Calculated properties

## NiIBr (space group Pnma)
r²SCAN+rVV10 results
largest atomic moment: 1.43 μB
magnetisation: 0.00 T
lead of parallel spins over the best other order: -42 meV per magnetic atom